Computed values

GaCl3 adsorbed on a full inhibitor layer of butanethiol (bound by BuSH → C4H9S* + ½ H2; 5.9 per nm²) on clean Mo(110) (1.54 nm² cell) was studied in r²SCAN+rVV10, where its shortest distance from the molecule's Ga to an inhibitor's H equals 2.33 Å, its height of the precursor's Ga above the undisturbed layer's top heavy atom equals 2.5 Å and its net Bader charge of the adsorbed molecule equals -0.04 e.